DFT results

* MgZnSiO4 (space group Imma): SevenNet-0 (machine-learned potential) volume 10 Å3/atom